First-principles data

We ran transition-state theory on optB88-vdW//r2SCAN+rVV10 on trimethylaluminium adsorbed on a full inhibitor layer of bis(dimethylamino)dimethylsilane (bound by SiMe2(NMe2)2 + H* → SiC4H12N* + C2H7N; 2.1 per nm²), less one molecule per cell, on amorphous SiO₂ film surface with an areal OH density of 4.1/nm² (1.45 nm² surface unit cell, gas-phase pressure of 10 Pa) (remark: not checked against measurements; one patch of a glass that a learned potential made; the reference layer relaxed to a lower form; the slab has a lower form; with estimated vibrations) and found that its lg θeq for molecular adsorption at 250 °C, with no reactions considered is -2.5.